Calculated properties

## zinc-blende ZnS [F-43m], interstitial F, in the lowest form on its migration path
HSE06 hybrid DFT results
remark: not checked against measurements
trace of the relaxation volume tensor for q = -1, E_F at the VBM: 7.1 Å^3
Ω_rel for q = -1 with E_F at the conduction-band minimum: -3.0 Å^3

## beta-silicon nitride [P63/m, No. 176], vacancy–carbon defect pair (VN–CN), in its lowest form at each charge
DD-r²SCAN results
remark: not checked against measurements
trace of the relaxation volume tensor for q = +2, E_F at the VBM: 8.8 Å^3
Ω_rel for q = +2 with E_F at the conduction-band minimum: 13.3 Å^3
sensitivity of the defect formation energy to biaxial tensile strain in the (001) plane, charge state +2, electron chemical potential at the VBM: -357 meV/%
strain derivative of the defect formation energy for uniaxial stress along [100] (tensile strain positive), charge state +2, E_F at the VBM, minimum over defect orientations: -163 meV/%
upper limit over orientations of the formation energy vs. tensile strain slope, uniaxial stress along [100], charge +2, Fermi energy at the valence band edge: -66 meV/%

## hexagonal close-packed titanium, substitutional iridium (IrTi)
r2SCAN meta-GGA results
remark: the same calculation in PBEsol missed its lab check
Ω_rel: -4.8 Å^3
slope of the defect formation energy versus biaxial strain in the (001) plane (tensile positive): 26 meV/%
minimum ∂E_form/∂ε over orientations, uniaxial tension along [100] with lateral relaxation: -48 meV/%
strain sensitivity of the defect formation energy under [100] uniaxial tensile stress, signed maximum over orientations: 36 meV/%

## 3C-SiC [F-43m], B on C's site next to N on C's site, in its lowest form at each charge
r2SCAN meta-GGA results
remark: not checked against measurements
V_rel (q = 0): 2.3 Å^3
(dE_f/dε_∥)_min over orientations, (001) biaxial strain, tension positive, q = 0: -48 meV/%
maximum dE_f/dε over defect orientations for biaxial tensile strain in the (001) plane, charge state 0: -38 meV/%
rate of change of the formation energy with uniaxial-stress tensile strain along [110], q = 0, lowest value over orientations: -26 meV/%
maximum ∂E_form/∂ε over orientations, uniaxial tension along [110] with lateral relaxation, charge state 0: -19 meV/%

## diamond cubic Si [Fd-3m], interstitial Cu, in its lowest form at each charge
r2SCAN meta-GGA results
V_rel (q = 0): 4.1 Å^3
strain derivative of the formation energy in charge state 0 under tensile biaxial strain in the (001) plane: -31 meV/%
strain derivative of the defect formation energy under uniaxial tension along [110], charge state 0: -15 meV/%

## GaN (gallium nitride), lithium–boron defect pair (Li_i–B_Ga), in its lowest form at each charge
HSE06 hybrid DFT results
remark: not checked against measurements
trace of the relaxation volume tensor for q = +1, E_F at the VBM: -8.3 Å^3
Ω_rel for q = +1 with E_F at the conduction-band minimum: -2.2 Å^3
sensitivity of the defect formation energy to biaxial tensile strain in the (001) plane, charge state +1, electron chemical potential at the VBM: 142 meV/%
strain derivative of the defect formation energy for uniaxial stress along [100] (tensile strain positive), charge state +1, E_F at the VBM, minimum over defect orientations: 39 meV/%
upper limit over orientations of the formation energy vs. tensile strain slope, uniaxial stress along [100], charge +1, Fermi energy at the valence band edge: 52 meV/%

## hafnon (hafnium silicate), hydrogen–hydrogen defect pair (H_i–H_i), in its lowest form at each charge
DD-r²SCAN results
remark: the pair may not be bound; not checked against measurements
trace of the relaxation volume tensor for q = +2, E_F at the VBM: 4.2 Å^3
Ω_rel for q = +2 with E_F at the conduction-band minimum: 11.9 Å^3
sensitivity of the defect formation energy to biaxial tensile strain in the (001) plane, charge state +2, electron chemical potential at the VBM: -88 meV/%
strain derivative of the defect formation energy for uniaxial stress along [100] (tensile strain positive), charge state +2, E_F at the VBM, minimum over defect orientations: -109 meV/%
upper limit over orientations of the formation energy vs. tensile strain slope, uniaxial stress along [100], charge +2, Fermi energy at the valence band edge: 26 meV/%

## diamond (carbon), boron–boron defect pair (BC–BC), in its lowest form at each charge
DD-r²SCAN results
trace of the relaxation volume tensor for q = -1, E_F at the VBM: 3.9 Å^3
Ω_rel for q = -1 with E_F at the conduction-band minimum: 3.0 Å^3
sensitivity of the defect formation energy to biaxial tensile strain in the (001) plane, charge state -1, electron chemical potential at the VBM: -203 meV/%
strain derivative of the defect formation energy for uniaxial stress along [110] (tensile strain positive), charge state -1, E_F at the VBM, minimum over defect orientations: -122 meV/%
upper limit over orientations of the formation energy vs. tensile strain slope, uniaxial stress along [110], charge -1, Fermi energy at the valence band edge: -79 meV/%

## hexagonal La2O3 [P-3m1], Si on La's site next to a vacancy of La, in its lowest form at each charge
HSE06 hybrid DFT results
remark: energies and stresses disagree on it; not checked against measurements
trace of the relaxation volume tensor for q = -2, E_F at the VBM: -1.5 Å^3
Ω_rel for q = -2 with E_F at the conduction-band minimum: -3.2 Å^3

## α-quartz silica, oxygen–phosphorus defect pair (O_i–P_Si), in its lowest form at each charge
HSE06 hybrid DFT results
remark: not checked against measurements
V_rel (q = 0): 3.5 Å^3

## m-hafnium oxide, vacancy–sulfur defect pair (VO–SO), in the lowest form on its migration path
HSE06 hybrid DFT results
remark: a rival form or path lies close; not checked against measurements
trace of the relaxation volume tensor for q = +2, E_F at the VBM: 8.1 Å^3
Ω_rel for q = +2 with E_F at the conduction-band minimum: 8.2 Å^3

## CoSi [P213], Cu on Si's site
r2SCAN meta-GGA results
remark: its electronic state is unsure
relaxation volume in a 216-site supercell: 2.3 Å^3
d_min(defect–Co): 2.40 angstrom
QTAIM charge of the Cu defect atom: 0.02 e